Computed values

Formula, System, Functional, Remark, ¹⁷O quadrupole coupling constant (C_Q) [MHz], η (EFG)
InGaZnO4 in the amorphous phase, "O atom (bonded to 2 In and 1 Zn; 3.60 Å from the defect) at interstitial H (charge -1; as a hydroxyl; nearest metals Zn at 2.2 Å, Zn at 2.4 Å, In at 2.8 Å, Ga at 2.9 Å and Zn at 3.1 Å)", r2SCAN, "such values missed their lab check; a learned potential made the glass; metals trap two of the electrons, and in HSE06 such forms are almost never as stable as charge +1; includes a lasting rearrangement of the glass", 4.29, 0.47